crystal; space group; case; theory; remark; result
monoclinic HfO2, space group P21/c, with Y on 3.12% and Nb on 3.12% of cation sites; -; 0 GPa, Hf30YNbO64 quasirandom supercell, single configuration; PBEsol; not checked against measurements; "shortest edge length of the pseudo-cubic unit cell 5.103 angstrom; middle pseudocubic lattice parameter 5.180 angstrom; largest of the three pseudocubic cell lengths 5.275 angstrom"
amorphous In-Ga-Zn-O (In:Ga:Zn = 1:1:2); -; "Zn atom (neighbours O at 1.93, 1.94 and 2.23 Å; nearest metal Zn at 2.61 Å; 1.74 Å from the defect) with the most spin in its sphere at an O vacancy (charge +1; the missing O was bonded to 1 In, 1 Ga and 2 Zn; nearest metals Zn at 1.7 Å, Zn at 2.0 Å, In at 2.3 Å, Ga at 2.9 Å and Ga at 3.7 Å)"; r2SCAN; "not checked against measurements; a learned potential made the glass; the isotropic part lacks core polarization; this form is never the stable one in HSE06"; "⁶⁷Zn Fermi contact coupling constant 349 MHz; ⁶⁷Zn hyperfine coupling Axx (smallest-magnitude principal value) 337 MHz; principal value of A(⁶⁷Zn) with the second-largest magnitude 341 MHz; largest-magnitude principal value of the ⁶⁷Zn hyperfine tensor 371 MHz"
orthorhombic PdSi (palladium monosilicide); No. 62; substitutional Pd on the Si sublattice paired with a single Si vacancy; r2SCAN; "this method missed its lab check on diffusion in compounds; a lower path may exist"; "migration energy along a 1.13 eV; Ea for diffusion ∥ a, including the formation energy, stoichiometric material at 300 °C 3.78 eV; diffusion barrier along [100] with the lowest metastable state along the pathway as the energy zero 1.05 eV; c-axis migration barrier 1.11 eV; activation enthalpy for diffusion parallel to c, ΔHf + ΔHm, at stoichiometry and 300 °C 3.75 eV; migration barrier along the c axis relative to the lowest metastable state on the path 1.01 eV"
cubic Ta (tantalum); No. 229; unsupported 1.17-nm-thick nanosheet with (110) faces, made, 5 ML thick; r2SCAN; -; N(EF) 1.14 states/(eV atom)
dried a-SiO2 with strained, exposed Si atoms and 1.4 free OH groups per nm²; -; "O atom (in C3H9HfO3; bonded to C and Hf; accepting an H bond from O; one of 2 alike) of reacted Hf(OMe)4 (split into C3H9HfO3 (on O and Si) and CH3O (on Si)), surface coverage 0.69 nm⁻²"; PBEsol ΔSCF on r2SCAN+rVV10 geometries; "not checked against measurements; one small patch, and a learned potential made the glass; the surface is metastable, as it has a lower form; other products may be lower"; O 1s core-level shift (CLS) from the O with bonded neighbors C and Hf in an isolated Hf(OMe)4 molecule -0.32 eV
tetragonal BaNb7O9; No. 123; relaxed using the r2SCAN functional; HSE06; -; "ρ₀λ product along a (constant mean free path approximation) 24.2 ×10⁻¹⁶ Ω m²; ρλ along the c axis at constant λ 159 ×10⁻¹⁶ Ω m²; constant-mean-free-path ρλ (harmonic mean over the three principal axes) 33.7 ×10⁻¹⁶ Ω m²"
wurtzite Al0.67Sc0.33N with As on 2.08% of the anion sites; -; stress-free, one quasi-random Al32Sc16N47As cell, single domain; r2SCAN; not checked against measurements; "e33 2.31 C/m2; e31 -0.66 C/m2; e15 -0.23 C/m2; thin-film piezoelectric stress constant e31,f (clamped) -1.98 C/m2"
gaseous ReH2; -; name: rhenium dihydride; ωB97M-V//ωB97X-D3(BJ); a ground state's spin is unsure; GS spin multiplicity 6
aqueous conversion of [Ca(C3H2O4)(H2O)7] (square antiprismatic, singlet, ligand bound by 1 carboxyl O) to [Ca(C3H2O4)(H2O)5] (pentagonal bipyramidal, singlet, ligand bound by 2 carboxyl O); -; "balanced by liquid water; ligand, in any protonation state: malonate"; PBE0-D3(BJ)/SMD//B3LYP-D4 with no outer waters; not checked against measurements; ΔG⦵ at 25 °C -8.3 kJ mol⁻¹
amorphous InGaZnO4 with a low mass density of 5.53 g cm⁻³; -; "O atom (bonded to 2 Ga and 1 Zn; 2.95 Å from the defect) at interstitial H (charge -1; as H on metal; nearest metals Ga at 1.6 Å, Zn at 2.0 Å, Ga at 2.6 Å, Zn at 3.1 Å and In at 3.2 Å)"; HSE06 on r2SCAN geometries; "such values missed their lab check; a learned potential made the glass; usually not the lowest form at this charge; the sign means little, as η is near 1"; C_Q(¹⁷O) 4.49 MHz
bare Pt(111) slab; -; inhibitor layer of acetic acid (bound by AcOH → C2H3O2* + ½ H2), 1.67 nm² of surface per supercell; optB88-vdW//r2SCAN+rVV10; r2SCAN+rVV10 missed its lab check on layers' densities and losses; "differential adsorption reaction energy per molecule, 4.8 → 6 molecules/nm² (negative = exothermic) -0.44 eV; differential adsorption reaction energy per molecule, 6 → 6.6 molecules/nm² (negative = exothermic) -0.35 eV; differential adsorption reaction energy per molecule, 6.6 → 7.2 molecules/nm² (negative = exothermic) -0.15 eV; differential adsorption reaction energy per molecule, 7.2 → 7.8 molecules/nm² (negative = exothermic) 1.47 eV"
cobalt (0001) surface with adsorbed BH; -; slab area 0.85 × 10⁻¹⁴ cm² per cell; r2SCAN+rVV10//rev-vdW-DF2; not checked against measurements; "adlayer formation energy per adsorbate at 1.2/nm², with gaseous BH3 and H2 as reference states -1.02 eV; adlayer formation energy per adsorbate at 4.7/nm², with gaseous BH3 and H2 as reference states -1.53 eV"
H2 adsorbed on Ru(0001) precovered with 13.8 H per nm²; -; 1.02 nm² cell; optB88-vdW//rev-vdW-DF2; the same calculation in rev-vdW-DF2 missed its lab check on clean surfaces; adsorption energy ΔE_ads (exothermic negative) -0.14 eV
otherwise H-passivated Si(001)-2×1 surface; -; reaction CH3* + H* → CH4(g) (recombinative desorption) at neighbouring atoms of two dimers in one row (Ge-CH3 and Ge-H), slab model with a 2.36 nm² lateral cell; transition-state theory on HSE06-D3(BJ)//r2SCAN+rVV10; "r2SCAN+rVV10 missed its lab check on barriers; a state with two lone dangling bonds may have a lower, spin-polarized form"; "log10 of the rate coefficient in s⁻¹ for crossing the barrier from the path's starting point at 400 °C -5.7; log10 of the rate coefficient in s⁻¹ for crossing the barrier from the path's starting point at 600 °C -1.4; log10 of the rate coefficient in s⁻¹ for crossing the barrier from the path's starting point at 800 °C 1.4; log10 of the rate coefficient in s⁻¹ for crossing the barrier from the path's starting point at 1000 °C 3.3"
reaction HBr* → Br* + H* on Si/Ti-terminated C54-TiSi2(131) (axes a < b < c); -; -; r2SCAN+rVV10//rev-vdW-DF2; not checked against measurements; ΔE_rxn (species adsorbed separately) -2.20 eV
hydroxylated monoclinic HfO2(-111), with 2.3 terminal OH and 2.3 bridging OH per nm², after replacing 1.5 OH per nm² by F; -; periodic surface cell, 1.31 nm² in area; rev-vdW-DF2//r2SCAN+rVV10; -; modification-induced vacuum level shift, measured against the potential deep inside the slab 0.17 eV